Computed values

We ran revPBE on hcp silver(10-10) surface (14.9-Å-thick slab) and found that its E_surf is 0.77 J/m2. When Ag (Fm-3m) is measured, the mean surface energy is 1.14 J/m² (crystal-vapour).

When the (11-20) surface of Mg2Cl3Br (P-6m2) (10.8 Å film) is calculated with PBEsol, the E_surf is 0.07 J/m2.

When WPb2(0001) surface (P6222, no. 180) (10.1-Å-thick slab) is calculated with EAM (force field), the E_surf is -0.20 J/m2.

We ran PBE on the (110) facet of AlSb (aluminum antimonide) (17.4-Å-thick slab) (remark: doubtful: it includes the strain energy of another functional's geometry) and found that its E_surf is 0.58 J/m2.

We ran PET-OMat-S (machine-learned potential) on PdNiGe2(110) surface (Pmm2, no. 25) (4.8-Å-thick slab) and found that its E_surf is 0.57 J/m2.

We ran SevenNet-l3i5+D3(BJ) (machine-learned potential) on the (11-20) surface of GaAlAs2 (P3m1) (8.0 Å film) and found that its E_surf is 0.82 J/m2.

When the (110) surface of PtNi3Al4 (P4/mmm) (10.2 Å film) is calculated with LDA (remark: doubtful: it includes the strain energy of another functional's geometry), the E_surf is 1.91 J/m2.

When the (11-20) surface of wurtzite GaSb (P63mc) (6.5 Å film) is calculated with PBEsol, the E_surf is 0.51 J/m2.

We ran PBE on orthorhombic platinum silicide(100) surface (11.2-Å-thick slab) (remark: doubtful: it includes the strain energy of another functional's geometry) and found that its E_surf is 1.41 J/m2.

We ran PBEsol on the (100) surface of TiMoN (I-4m2) (4.2 Å film) and found that its E_surf is 2.03 J/m2.

We ran SevenNet-0 (machine-learned potential) on orthorhombic ditungsten carbide(001) surface (5.2-Å-thick slab) and found that its E_surf is 3.90 J/m2.

We ran PBEsol on the (001) facet of CoAl (cobalt aluminide) (C2/m, no. 12) (7.8-Å-thick slab) and found that its E_surf is 2.17 J/m2.

When the (110) facet of InSb (indium antimonide) (14.1-Å-thick slab) is calculated with PBEsol (remark: doubtful: it includes the strain energy of another functional's geometry), the E_surf is 0.43 J/m2.

When the (010) facet of Ta2O5 (tantalum pentoxide) (Pmmn, no. 59) (19.5-Å-thick slab) is calculated with MACE-MPA-0 (machine-learned potential), the E_surf is 0.69 J/m2.

We ran PBE+D3(BJ) on LiSbTe2(11-20) surface (R-3m, no. 166) (6.4-Å-thick slab) (remark: doubtful: it includes the strain energy of another functional's geometry) and found that its E_surf is 0.77 J/m2.

When MgPbO2(100) surface (P4/nmm, no. 129) (8.0-Å-thick slab) is calculated with vdW-DF-cx (remark: doubtful: it includes the strain energy of another functional's geometry), the E_surf is 1.12 J/m2.

When CoPtGeSi(100) surface (P21, no. 4) (4.8-Å-thick slab) is calculated with MS2 (remark: doubtful: it includes the strain energy of another functional's geometry), the E_surf is 1.01 J/m2.

When the (100) surface of BaS2 (Cmmm) (4.3 Å film) is calculated with PBEsol+D3 (remark: doubtful: it includes the strain energy of another functional's geometry), the E_surf is 0.65 J/m2.

We ran PBEsol+D3 on ordered Ge0.5Si0.5O2(100) surface (Cmmm, no. 65) (15.2-Å-thick slab) (remark: doubtful: it includes the strain energy of another functional's geometry) and found that its E_surf is 1.61 J/m2.

We ran PBE on TaWSi4(100) surface (C2/m, no. 12) (12.0-Å-thick slab) (remark: doubtful: it includes the strain energy of another functional's geometry) and found that its E_surf is 2.26 J/m2.

We ran PBE on the (010) surface of LiSbSe2 (P21/m) (11.5 Å film) (remark: doubtful) and found that its E_surf is 0.05 J/m2.

When orthorhombic chromium vanadate(110) surface (Cmcm, no. 63) (9.2-Å-thick slab) is calculated with PBEsol, the E_surf is 1.43 J/m2.

When HfTaSi2(11-20) surface (R-3m, no. 166) (5.5-Å-thick slab) is calculated with PBE (remark: doubtful: it includes the strain energy of another functional's geometry), the E_surf is 1.89 J/m2.

When the (001) facet of BaSi (barium monosilicide) (Cmcm, no. 63) (16.4-Å-thick slab) is calculated with PET-OMat-S (machine-learned potential), the E_surf is 0.46 J/m2.